| compound | symmetry | method | remark | ΔEf [eV/atom] |
|---|---|---|---|---|
| SiGeC4As8 | P-43m | PET-OMAD-S (machine-learned potential) | - | 1.75 |
| ordered In0.5Al0.5Sb | Pmm2 | PET-MAD-S 1.6 (machine-learned potential) | - | 0.06 |
| iron tantalum selenide (FeTaSe4) | P-6m2 | LDA | doubtful: it includes the strain energy of another functional's geometry | -0.49 |
| strontium lead tin oxide (Sr2PbSnO6) | Fm-3m | SevenNet-l3i5 (machine-learned potential) | - | -1.88 |